First-principles data

When Rb3PaU2O9 (space group P-3m1, trigonal) is calculated with r²SCAN, the magnetization M is 0.0 Bohr magnetons per atom.
We ran r²SCAN on Sr2Rh5B2 (space group R-3m, rhombohedral) and found that its color coordinate L* is 76, its a* value is 2, its b* value is 9 and its chroma in the CIE L*a*b* colour space is 9.
We ran r²SCAN on CuGe2SiP4 (space group I-42m, tetragonal) and found that its density of states at the Fermi level is 0.36 per eV per atom.
We ran r²SCAN on BaIr6In12 (space group R-3m, rhombohedral) and found that its spectral width of the hyperbolic regime is 0.00 eV and its average interband ε₂ between 800 and 2500 nm is 33.
When FeNiRh (space group Imm2) is calculated with r²SCAN, the Fe magnetic moment is 3.26 Bohr magnetons, the Ni magnetic moment is 0.98 Bohr magnetons and the Rh magnetic moment is 0.88 Bohr magnetons.
When CaHfNbIr2 (space group I-4m2) is calculated with r²SCAN, the average Ca Bader charge is 1.41 e, the average Hf Bader charge is 1.53 e, the average Nb Bader charge is 1.10 e and the average Ir Bader charge is -2.03 e.
When SrMnNpO5 (space group P-1, triclinic) is calculated with HSE06, the calculated VBM–CBM gap is 2.2 eV.
When VCrC (space group P21212) is calculated with r²SCAN, the V 3d electron count per atom (filled states) is 3.8, the occupied V 3d band centre relative to EF is -2.58 eV, the Cr 3d electron count per atom (filled states) is 5.1, the occupied Cr 3d band centre relative to EF is -2.55 eV, the C 2p electron count per atom (filled states) is 3.3 and the occupied C 2p band centre relative to EF is -4.89 eV.